Computed values

A Ga atom (neighbours O at 1.82, 1.83 and 1.87 Å; H at 1.64 Å; nearest metal Ga at 3.11 Å; 1.64 Å from the defect) at an O vacancy holding two H (charge 0; as two H on metals; the missing O was bonded to 3 In and 1 Ga; nearest metals Ga at 1.9 Å, In at 2.3 Å, In at 2.4 Å, In at 2.8 Å and In at 3.6 Å) in amorphous InGaZnO4 of low density (5.53 g/cm³) was studied in r²SCAN (remark: such values missed their lab check; a learned potential made the glass; includes a lasting rearrangement of the glass), where its quadrupole interaction constant C_Q of the ⁷¹Ga nucleus equals -13.1 MHz and its quadrupolar asymmetry parameter η_Q equals 0.16.